Simulation summary

According to PET-OMat-S (machine-learned potential), the Zr-Au-Zn compound Zr4AuZn3 (space group P4/mmm, no. 123) has a bulk modulus K of 107 GPa.